Computed values

| Formula | Symmetry | Case | Method | Result |
|---|---|---|---|---|
| Na2ZnGe | Cmcm | electrons | HSE06 + spin-orbit coupling | maximum power factor per unit relaxation time (PF/τ) for Seebeck magnitudes ≥ 100 μV/K at 600 K 26 ×10¹⁰ W/(m K² s) |
| Ba(NH3)(BH4)2 | Pnma, #62 | electrons in the conduction band | HSE06 + spin-orbit coupling | thermopower S with 1e+18 carriers/cm³ at 300 K -666 uV/K; thermopower S with 1e+19 carriers/cm³ at 300 K -468 uV/K; thermopower S with 1e+20 carriers/cm³ at 300 K -274 uV/K; thermopower S with 1e+21 carriers/cm³ at 300 K -97 uV/K |